Calculated properties

crystal  symmetry  system  theory  average surface energy [J m⁻²]  average isotropic surface stress (positive = tensile) [N/m]
MgRh6Al5  Immm  (001) surface, ending in Rh2Al2 over Rh2Al2 and, on the other side, ending in MgRh2Al over Rh2Al2  r2SCAN meta-GGA  2.09  2.5